Relaxed structures from a DFT study of Pb on Ge's site at the 30° Shockley partial in Ge (Fd-3m)

They can include metastable forms and reference structures, such as a clean host or a free molecule. Learned potentials proposed many of the starting structures, and made any amorphous part.

The defect in the dipole's cell (Ge575Pb, charge -2), relaxed in r2SCAN:
576
Lattice="21.4749 -19.7064 0.976 20.3655 19.7064 -0.8394 0 0 16.0607" pbc="T T T"
Ge 12.504 6.936 -0.279
Ge 12.516 9.419 -0.332
Ge 28.769 10.258 -0.28
Ge 17.226 6.141 -0.155
Ge 26.493 6.964 -0.191
Ge 26.472 9.414 -0.197
Ge 14.858 10.226 -0.202
Ge 14.89 12.693 -0.177
Ge 17.28 3.683 -0.085
Ge 24.244 3.685 -0.079
Ge 24.188 6.139 -0.134
Ge 19.546 6.957 -0.128
Ge 19.528 9.416 -0.141
Ge 21.847 10.234 -0.14
Ge 21.856 12.692 -0.11
Ge 17.226 13.515 -0.114
Ge 24.17 13.515 -0.14
Ge 24.21 15.971 -0.071
Ge 21.942 2.859 -0.049
Ge 17.294 15.976 -0.031
Ge 19.632 16.808 -0.01
Ge 19.743 -0.418 0.089
Ge 15.199 0.404 0.081
Ge 22.041 0.404 0.063
Ge 12.935 -0.431 0.167
Ge 12.97 -2.9 0.295
Ge 26.878 -2.87 0.262
Ge 29.326 -6.956 0.423
Ge 10.747 -6.299 0.462
Ge 31.663 -6.099 0.536
Ge 10.741 -3.894 0.463
Ge 31.661 -3.607 0.467
Ge 8.41 -7.019 0.584
Ge 6.144 -2.893 0.705
Ge 34.037 -2.845 0.89
Ge 6.204 -0.41 0.877
Ge 3.948 0.427 0.975
Ge 41.321 -0.429 1.118
Ge 39.045 0.417 1.184
Ge 4.23 2.885 1.191
Ge 34.267 -0.39 1.336
Ge 6.597 3.685 1.27
Ge 6.646 6.151 1.364
Ge 34.563 3.77 1.491
Ge 34.582 6.21 1.537
Ge 8.996 6.937 1.581
Ge 11.347 10.265 1.648
Ge 32.257 3.008 1.719
Ge 29.945 7.039 1.686
Ge 29.936 9.471 1.705
Ge 9.601 -0.651 1.798
Ge 11.437 2.807 1.759
Ge 13.755 3.667 1.845
Ge 13.712 6.132 1.754
Ge 27.661 6.161 1.807
Ge 16.042 6.953 1.838
Ge 16.034 9.415 1.818
Ge 25.313 10.229 1.821
Ge 25.315 12.678 1.846
Ge 18.459 2.86 1.946
Ge 25.413 2.867 1.93
Ge 20.77 3.68 1.948
Ge 27.705 3.706 1.861
Ge 20.713 6.136 1.888
Ge 23.025 6.955 1.875
Ge 23.003 9.41 1.863
Ge 18.361 10.234 1.865
Ge 18.381 12.695 1.894
Ge 20.706 13.516 1.91
Ge 30.084 -0.396 2.018
Ge 25.524 0.41 2.031
Ge 20.763 15.975 1.987
Ge 23.083 16.807 1.964
Ge 16.285 -0.42 2.141
Ge 23.232 -0.42 2.068
Ge 11.75 0.383 2.149
Ge 18.584 0.407 2.095
Ge 18.768 -16.816 2.188
Ge 21.088 -15.985 2.165
Ge 21.139 -13.527 2.244
Ge 21.063 -3.693 2.208
Ge 16.419 -2.875 2.229
Ge 23.372 -2.874 2.211
Ge 16.524 -12.686 2.304
Ge 23.464 -12.709 2.26
Ge 16.524 -10.237 2.332
Ge 23.48 -10.249 2.29
Ge 18.835 -9.42 2.29
Ge 25.808 -9.435 2.34
Ge 18.811 -6.966 2.279
Ge 25.798 -6.971 2.319
Ge 21.123 -6.148 2.267
Ge 14.128 -3.71 2.299
Ge 28.08 -3.682 2.312
Ge 32.237 0.646 2.342
Ge 14.172 -6.162 2.352
Ge 28.126 -6.148 2.402
Ge 9.583 -3.007 2.438
Ge 30.398 -2.822 2.401
Ge 30.493 -10.284 2.509
Ge 11.894 -9.453 2.459
Ge 11.881 -7.016 2.483
Ge 32.845 -6.956 2.577
Ge 7.255 -6.214 2.612
Ge 7.279 -3.776 2.657
Ge 35.194 -6.167 2.789
Ge 7.577 0.377 2.8
Ge 35.244 -3.698 2.879
Ge 37.614 -2.897 2.958
Ge 2.846 -0.428 2.98
Ge 0.566 0.415 3.042
Ge 37.902 -0.438 3.168
Ge 35.642 0.401 3.258
Ge 7.799 2.826 3.257
Ge 35.698 2.885 3.443
Ge 10.175 6.076 3.624
Ge 33.427 7.014 3.566
Ge 10.169 3.581 3.694
Ge 31.097 3.89 3.694
Ge 31.089 6.297 3.692
Ge 12.51 6.935 3.735
Ge 12.517 9.418 3.684
Ge 28.781 10.253 3.74
Ge 26.5 6.973 3.824
Ge 26.475 9.423 3.818
Ge 14.854 10.237 3.811
Ge 14.878 12.709 3.835
Ge 14.951 2.853 3.897
Ge 28.868 2.893 3.862
Ge 17.273 3.675 3.934
Ge 24.248 3.686 3.935
Ge 17.219 6.134 3.862
Ge 24.196 6.141 3.88
Ge 19.541 6.954 3.889
Ge 19.528 9.414 3.873
Ge 21.847 10.234 3.876
Ge 21.864 12.693 3.903
Ge 17.218 13.517 3.905
Ge 24.182 13.515 3.873
Ge 24.232 15.974 3.94
Ge 28.903 0.422 3.997
Ge 21.947 2.862 3.965
Ge 17.276 15.978 3.99
Ge 19.613 16.807 4.009
Ge 19.784 -0.416 4.094
Ge 26.636 -0.415 4.077
Ge 15.071 0.401 4.131
Ge 22.077 0.407 4.07
Ge 22.221 -16.819 4.163
Ge 17.634 -15.981 4.22
Ge 24.557 -15.989 4.185
Ge 17.591 -3.697 4.235
Ge 24.555 -3.696 4.24
Ge 19.891 -2.871 4.205
Ge 12.765 -0.458 4.246
Ge 17.669 -13.524 4.291
Ge 24.619 -13.529 4.269
Ge 19.984 -12.703 4.261
Ge 26.958 -12.717 4.338
Ge 19.992 -10.245 4.293
Ge 22.311 -9.428 4.295
Ge 15.344 -6.972 4.345
Ge 22.292 -6.97 4.282
Ge 24.613 -6.155 4.31
Ge 17.648 -6.15 4.289
Ge 12.972 -2.903 4.318
Ge 26.87 -2.864 4.281
Ge 13.066 -10.262 4.432
Ge 26.986 -10.248 4.36
Ge 15.365 -9.421 4.35
Ge 29.336 -6.95 4.436
Ge 29.325 -9.433 4.489
Ge 10.698 -6.168 4.488
Ge 31.674 -6.094 4.544
Ge 10.683 -3.706 4.496
Ge 31.69 -3.601 4.47
Ge 8.403 -7.011 4.605
Ge 6.188 -2.922 4.71
Ge 6.408 -0.459 4.824
Ge 34.081 -2.86 4.889
Ge 4.11 0.408 4.94
Ge 32.312 0.638 4.919
Ge 34.458 -0.423 5.241
Ge 41.239 -0.427 5.166
Ge 38.954 0.413 5.236
Ge 4.254 2.877 5.195
Ge 6.612 3.677 5.266
Ge 6.657 6.147 5.368
Ge 34.585 3.777 5.474
Ge 34.59 6.215 5.547
Ge 32.29 2.991 5.597
Ge 9.002 6.938 5.591
Ge 29.946 7.028 5.735
Ge 29.939 9.463 5.737
Ge 11.347 10.269 5.663
Ge 11.405 2.791 5.79
Ge 13.701 6.121 5.775
Ge 27.657 6.161 5.825
Ge 16.031 9.411 5.826
Ge 25.311 10.226 5.839
Ge 30.262 -0.368 5.919
Ge 25.41 2.869 5.949
Ge 13.736 3.65 5.867
Ge 27.7 3.708 5.867
Ge 20.714 6.137 5.902
Ge 16.034 6.946 5.852
Ge 23.026 6.956 5.888
Ge 23.001 9.409 5.878
Ge 18.36 10.231 5.878
Ge 18.384 12.692 5.904
Ge 25.309 12.675 5.87
Ge 20.71 13.516 5.92
Ge 18.464 2.861 5.959
Ge 20.773 3.681 5.962
Ge 20.769 15.975 5.992
Ge 23.093 16.809 5.968
Ge 16.319 -0.422 6.107
Ge 23.215 -0.42 6.106
Ge 18.606 0.407 6.079
Ge 25.503 0.412 6.077
Ge 18.754 -16.819 6.21
Ge 21.077 -15.986 6.186
Ge 21.061 -3.693 6.224
Ge 16.424 -2.878 6.236
Ge 23.369 -2.874 6.227
Ge 21.132 -13.527 6.261
Ge 16.529 -12.682 6.314
Ge 23.458 -12.704 6.277
Ge 16.525 -10.234 6.346
Ge 23.48 -10.243 6.305
Ge 18.836 -9.419 6.306
Ge 18.81 -6.965 6.299
Ge 25.807 -6.961 6.332
Ge 21.122 -6.148 6.285
Ge 14.134 -3.715 6.32
Ge 28.103 -3.661 6.32
Ge 11.578 0.36 6.274
Ge 11.894 -9.46 6.443
Ge 25.811 -9.427 6.356
Ge 11.885 -7.024 6.445
Ge 14.177 -6.167 6.359
Ge 28.139 -6.133 6.412
Ge 30.436 -2.801 6.399
Ge 30.495 -10.283 6.523
Ge 32.84 -6.952 6.595
Ge 7.245 -6.215 6.637
Ge 9.549 -2.995 6.588
Ge 7.255 -3.781 6.708
Ge 35.187 -6.164 6.813
Ge 35.236 -3.694 6.911
Ge 2.91 -0.424 6.93
Ge 7.392 0.413 6.928
Ge 37.596 -2.89 6.984
Ge 0.627 0.416 6.999
Ge 37.767 -0.421 7.226
Ge 9.53 -0.644 7.265
Ge 35.472 0.447 7.329
Ge 7.763 2.847 7.292
Ge 35.659 2.913 7.466
Ge 10.166 6.08 7.644
Ge 33.429 7.016 7.579
Ge 10.15 3.588 7.718
Ge 31.149 3.72 7.679
Ge 31.132 6.179 7.69
Ge 12.516 9.42 7.698
Ge 28.767 10.262 7.749
Ge 12.504 6.937 7.752
Ge 26.493 6.963 7.841
Ge 26.472 9.413 7.834
Ge 14.857 10.228 7.822
Ge 14.889 12.695 7.84
Ge 29.054 0.447 7.937
Ge 14.966 2.853 7.908
Ge 28.866 2.895 7.866
Ge 17.28 3.684 7.946
Ge 17.225 6.142 7.876
Ge 24.187 6.14 7.896
Ge 19.546 6.958 7.904
Ge 19.527 9.416 7.89
Ge 21.846 10.235 7.892
Ge 21.855 12.693 7.922
Ge 17.225 13.516 7.913
Ge 24.169 13.515 7.891
Ge 26.749 -0.411 8.049
Ge 21.943 2.859 7.982
Ge 24.245 3.686 7.952
Ge 17.291 15.977 7.995
Ge 24.208 15.972 7.96
Ge 19.63 16.808 8.016
Ge 19.739 -0.419 8.118
Ge 15.197 0.404 8.113
Ge 22.035 0.403 8.092
Ge 22.233 -16.818 8.169
Ge 17.615 -15.983 8.239
Ge 24.569 -15.991 8.189
Ge 19.885 -2.873 8.221
Ge 12.934 -0.43 8.199
Ge 17.66 -13.524 8.308
Ge 24.625 -13.53 8.276
Ge 19.978 -12.704 8.279
Ge 26.965 -12.725 8.347
Ge 19.993 -10.246 8.308
Ge 22.313 -9.427 8.311
Ge 22.298 -6.967 8.296
Ge 17.638 -6.149 8.306
Ge 24.62 -6.149 8.323
Ge 17.583 -3.694 8.252
Ge 24.563 -3.689 8.25
Ge 12.97 -2.899 8.326
Ge 26.884 -2.863 8.288
Ge 26.987 -10.252 8.373
Ge 13.049 -10.244 8.447
Ge 15.36 -9.428 8.366
Ge 15.333 -6.978 8.363
Ge 29.324 -9.434 8.502
Ge 29.331 -6.949 8.452
Ge 10.746 -6.299 8.493
Ge 10.741 -3.893 8.494
Ge 31.675 -3.596 8.491
Ge 8.409 -7.016 8.615
Ge 31.667 -6.091 8.563
Ge 6.143 -2.892 8.737
Ge 34.05 -2.85 8.919
Ge 6.203 -0.409 8.909
Ge 3.947 0.428 9.006
Ge 41.318 -0.428 9.131
Ge 39.04 0.418 9.183
Ge 4.229 2.885 9.221
Ge 34.291 -0.397 9.329
Ge 6.596 3.685 9.3
Ge 6.646 6.151 9.394
Ge 34.563 3.771 9.517
Ge 34.583 6.21 9.567
Ge 8.995 6.938 9.611
Ge 32.257 3.01 9.723
Ge 29.951 7.027 9.695
Ge 29.939 9.462 9.723
Ge 11.346 10.268 9.679
Ge 9.6 -0.651 9.831
Ge 11.436 2.808 9.79
Ge 13.711 6.133 9.785
Ge 27.666 6.154 9.835
Ge 16.032 9.419 9.846
Ge 13.754 3.668 9.876
Ge 27.715 3.698 9.891
Ge 20.713 6.136 9.919
Ge 16.04 6.956 9.868
Ge 23.025 6.955 9.906
Ge 23.003 9.41 9.895
Ge 18.36 10.236 9.895
Ge 25.313 10.229 9.852
Ge 18.378 12.698 9.924
Ge 25.315 12.678 9.877
Ge 20.703 13.518 9.94
Ge 30.092 -0.397 10.017
Ge 25.535 0.409 10.038
Ge 18.46 2.861 9.976
Ge 25.42 2.866 9.957
Ge 20.771 3.68 9.979
Ge 20.758 15.977 10.017
Ge 23.079 16.808 9.994
Ge 23.24 -0.42 10.085
Ge 18.584 0.407 10.127
Ge 18.764 -16.816 10.216
Ge 21.084 -15.986 10.194
Ge 21.065 -3.692 10.236
Ge 23.375 -2.874 10.238
Ge 16.285 -0.42 10.172
Ge 11.749 0.384 10.181
Ge 32.257 0.637 10.239
Ge 21.138 -13.528 10.272
Ge 16.524 -12.686 10.334
Ge 23.463 -12.709 10.289
Ge 23.48 -10.248 10.319
Ge 18.835 -9.42 10.319
Ge 18.812 -6.966 10.309
Ge 25.8 -6.97 10.348
Ge 21.124 -6.148 10.295
Ge 14.128 -3.711 10.329
Ge 28.083 -3.678 10.338
Ge 16.419 -2.876 10.259
Ge 16.524 -10.237 10.361
Ge 25.809 -9.434 10.369
Ge 14.172 -6.163 10.381
Ge 28.128 -6.145 10.432
Ge 30.402 -2.819 10.422
Ge 30.493 -10.283 10.538
Ge 11.895 -9.456 10.486
Ge 11.881 -7.018 10.512
Ge 9.583 -3.007 10.469
Ge 32.844 -6.952 10.607
Ge 7.255 -6.214 10.644
Ge 7.278 -3.776 10.689
Ge 35.2 -6.182 10.812
Ge 7.575 0.377 10.832
Ge 35.26 -3.722 10.897
Ge 37.619 -2.894 10.988
Ge 2.835 -0.427 11.008
Ge 0.552 0.416 11.067
Ge 37.926 -0.434 11.176
Ge 35.673 0.405 11.253
Ge 7.798 2.827 11.288
Ge 35.686 2.889 11.479
Ge 33.428 7.015 11.596
Ge 10.168 3.581 11.725
Ge 31.099 3.895 11.712
Ge 10.174 6.076 11.654
Ge 31.086 6.3 11.708
Ge 12.517 9.42 11.714
Ge 12.509 6.936 11.765
Ge 26.478 9.42 11.847
Ge 14.854 10.237 11.842
Ge 28.786 10.243 11.765
Ge 14.951 2.853 11.927
Ge 28.875 2.883 11.898
Ge 17.218 6.136 11.892
Ge 24.199 6.139 11.909
Ge 19.54 6.955 11.919
Ge 26.504 6.969 11.851
Ge 19.527 9.415 11.904
Ge 21.846 10.235 11.906
Ge 14.878 12.708 11.868
Ge 21.862 12.694 11.934
Ge 17.216 13.519 11.937
Ge 24.18 13.516 11.903
Ge 28.893 0.406 12.013
Ge 21.951 2.861 11.994
Ge 17.273 3.676 11.964
Ge 24.253 3.683 11.963
Ge 17.275 15.981 12.023
Ge 24.229 15.975 11.97
Ge 19.611 16.809 12.041
Ge 19.791 -0.415 12.121
Ge 26.625 -0.419 12.091
Ge 22.088 0.406 12.095
Ge 22.217 -16.819 12.192
Ge 24.555 -15.991 12.215
Ge 19.894 -2.87 12.234
Ge 15.072 0.401 12.162
Ge 17.626 -15.982 12.251
Ge 17.67 -13.523 12.321
Ge 24.617 -13.53 12.299
Ge 19.985 -12.703 12.291
Ge 19.992 -10.245 12.322
Ge 22.311 -9.43 12.324
Ge 22.29 -6.971 12.311
Ge 24.611 -6.159 12.339
Ge 17.65 -6.149 12.319
Ge 17.593 -3.696 12.265
Ge 24.554 -3.7 12.268
Ge 12.972 -2.903 12.348
Ge 26.867 -2.87 12.308
Ge 12.766 -0.458 12.276
Ge 26.957 -12.719 12.367
Ge 26.985 -10.249 12.39
Ge 15.366 -9.42 12.38
Ge 15.345 -6.971 12.375
Ge 13.067 -10.261 12.46
Ge 29.325 -9.434 12.518
Ge 29.336 -6.951 12.466
Ge 10.699 -6.17 12.518
Ge 10.684 -3.708 12.526
Ge 31.69 -3.587 12.501
Ge 8.406 -7.018 12.633
Ge 31.675 -6.086 12.576
Ge 6.186 -2.923 12.741
Ge 34.115 -2.915 12.923
Ge 6.402 -0.458 12.854
Ge 4.101 0.408 12.97
Pb 32.349 0.573 13.021
Ge 41.232 -0.426 13.199
Ge 4.252 2.877 13.225
Ge 34.703 -0.542 13.279
Ge 38.945 0.412 13.27
Ge 6.61 3.676 13.296
Ge 6.656 6.146 13.399
Ge 34.597 3.816 13.514
Ge 34.609 6.244 13.579
Ge 9.001 6.936 13.621
Ge 32.284 3.138 13.676
Ge 11.345 10.268 13.693
Ge 11.405 2.791 13.82
Ge 13.701 6.121 13.805
Ge 29.951 7.022 13.764
Ge 29.941 9.457 13.767
Ge 13.736 3.65 13.897
Ge 27.701 3.706 13.895
Ge 20.716 6.136 13.931
Ge 27.66 6.16 13.856
Ge 16.033 6.948 13.884
Ge 23.028 6.954 13.916
Ge 16.03 9.413 13.859
Ge 23.002 9.408 13.907
Ge 18.36 10.231 13.909
Ge 25.312 10.225 13.867
Ge 18.384 12.692 13.936
Ge 25.309 12.674 13.898
Ge 30.092 -0.454 14.018
Ge 18.465 2.861 13.988
Ge 25.411 2.866 13.98
Ge 20.775 3.68 13.991
Ge 20.709 13.517 13.951
Ge 20.768 15.976 14.024
Ge 23.091 16.809 13.999
Ge 16.323 -0.422 14.136
Ge 23.222 -0.419 14.136
Ge 18.612 0.407 14.108
Ge 25.511 0.41 14.106
Ge 18.75 -16.821 14.24
Ge 21.074 -15.989 14.216
Ge 21.129 -13.53 14.292
Ge 16.544 -12.663 14.345
Ge 23.454 -12.71 14.307
Ge 23.474 -10.251 14.336
Ge 18.843 -9.41 14.337
Ge 18.814 -6.959 14.329
Ge 21.125 -6.145 14.315
Ge 21.064 -3.69 14.254
Ge 16.425 -2.877 14.266
Ge 23.372 -2.873 14.257
Ge 11.578 0.36 14.303
Ge 16.534 -10.22 14.377
Ge 25.803 -9.441 14.386
Ge 25.792 -6.98 14.362
Ge 14.178 -6.167 14.389
Ge 28.12 -6.163 14.443
Ge 14.135 -3.715 14.35
Ge 28.073 -3.702 14.353
Ge 30.395 -2.86 14.44
Ge 11.895 -9.461 14.473
Ge 11.886 -7.025 14.475
Ge 30.494 -10.285 14.553
Ge 32.838 -6.953 14.627
Ge 9.549 -2.996 14.617
Ge 7.247 -6.22 14.665
Ge 7.255 -3.784 14.737
Ge 35.19 -6.179 14.856
Ge 35.244 -3.715 14.963
Ge 37.597 -2.89 15.022
Ge 2.903 -0.424 14.963
Ge 0.618 0.416 15.036
Ge 7.39 0.413 14.956
Ge 9.529 -0.645 15.292
Ge 37.788 -0.421 15.289
Ge 7.763 2.847 15.321
Ge 35.497 0.445 15.403
Ge 35.66 2.918 15.498
Ge 33.43 7.022 15.612
Ge 10.15 3.588 15.748
Ge 10.166 6.08 15.674
Ge 31.124 6.204 15.747
Ge 31.132 3.756 15.755
Ge 14.966 2.852 15.937
Ge 28.858 2.9 15.902
Ge 29.008 0.449 16.021
Ge 26.72 -0.415 16.108
Ge 22.232 -16.819 16.2
Ge 24.568 -15.993 16.219
Ge 17.617 -15.983 16.272
Ge 17.662 -13.523 16.34
Ge 24.623 -13.532 16.307
Ge 19.98 -12.704 16.31
Ge 19.993 -10.245 16.339
Ge 22.312 -9.428 16.342
Ge 22.295 -6.969 16.328
Ge 17.639 -6.147 16.337
Ge 17.584 -3.693 16.283
Ge 24.558 -3.693 16.284
Ge 19.886 -2.872 16.252
Ge 26.963 -12.727 16.378
Ge 26.985 -10.256 16.404
Ge 15.361 -9.424 16.397
Ge 15.334 -6.975 16.394
Ge 24.617 -6.153 16.355
Ge 13.05 -10.239 16.48
Ge 29.322 -9.439 16.534
